DFT results

Calculations on tetragonal potassium tetraoxoruthenate(VII) in No. 88 with DFT (r2SCAN) yield a field gradient Vzz (K) of -0.182 ×10²¹ V/m², a field gradient's asymmetry (K) of 0.00, a quadrupole coupling size (K) of 0.265 MHz, a highest NQR line (K) of 0.132 MHz, a field gradient Vzz (Ru) of -12.8 ×10²¹ V/m² and a field gradient's asymmetry (Ru) of 0.00.
Calculations on trigonal Sn2In2CaBa in No. 164 with DFT (r2SCAN) yield a field gradient Vzz (Sn) of 2.08 ×10²¹ V/m² and a field gradient's asymmetry (Sn) of 0.00.
With r2SCAN+U, we obtain for BaV2(P2O7)2 in C2/c a field gradient Vzz (Ba) of 9.85 ×10²¹ V/m², a field gradient's asymmetry (Ba) of 0.43, a quadrupole coupling size (Ba) of 56.2 MHz and a highest NQR line (Ba) of 29.0 MHz.
With DFT (r2SCAN), we obtain for Sc3Ni2Zn3 in P-62m a field gradient Vzz (Sc) of 3.08 ×10²¹ V/m², a field gradient's asymmetry (Sc) of 0.06, a quadrupole coupling size (Sc) of 16.4 MHz, a highest NQR line (Sc) of 3.51 MHz, a field gradient Vzz (Ni) of 6.73 ×10²¹ V/m² and a field gradient's asymmetry (Ni) of 0.00.
Calculations on orthorhombic In4Mg4Ba3 in No. 71 with DFT (r2SCAN) yield a field gradient Vzz (Mg) of -0.48 ×10²¹ V/m², a field gradient's asymmetry (Mg) of 0.32, a quadrupole coupling size (Mg) of 2.33 MHz and a highest NQR line (Mg) of 0.685 MHz.
Calculations on D019 Co3Ti with DFT (r2SCAN) yield a field gradient Vzz (Ti) of -1.50 ×10²¹ V/m², a field gradient's asymmetry (Ti) of 0.00, a quadrupole coupling size (Ti) of 8.98 MHz, a highest NQR line (Ti) of 1.93 MHz, a field gradient Vzz (Co) of -0.96 ×10²¹ V/m² and a field gradient's asymmetry (Co) of 0.88.
With DFT (r2SCAN), we obtain for hexagonal IrNiNb in No. 194 a field gradient Vzz (Nb) of 5.28 ×10²¹ V/m², a field gradient's asymmetry (Nb) of 0.00, a quadrupole coupling size (Nb) of 40.9 MHz, a highest NQR line (Nb) of 6.81 MHz, a field gradient Vzz (Ni) of -1.29 ×10²¹ V/m² and a field gradient's asymmetry (Ni) of 0.00.
Calculations on orthorhombic CrGa2SbO8 in No. 65 with r2SCAN+U yield a field gradient Vzz (Ga) of -1.92 ×10²¹ V/m², a field gradient's asymmetry (Ga) of 0.19, a quadrupole coupling size (Ga) of 7.95 MHz, a highest NQR line (Ga) of 4.00 MHz, a field gradient Vzz (Cr) of 3.46 ×10²¹ V/m² and a field gradient's asymmetry (Cr) of 0.08.